Benchmark for pyrochlore Lu2Ti2O7 (Fd-3m)

Density
- calculated, HSEsol: 7.59 g/cm³
- calculated, r2SCAN+rVV10: 7.44 g/cm³
- calculated, DFT-r2SCAN: 7.41 g/cm³
- calculated, DFT-HSE06: 7.42 g/cm³
- calculated, r2SCAN+U: 7.39 g/cm³
- calculated, r2SCANh: 7.45 g/cm³
- calculated, DFT-PBEsol: 7.49 g/cm³
- expt.: 7290 kg/m³, or 7.29 g/cm³

Lattice constant a
- calculated, DFT-PBEsol: 9.963 Å
- calculated, DFT-r2SCAN: 9.999 Å
- expt.: 10.019 Å (cubic pyrochlore)
- expt.: 10.011 Å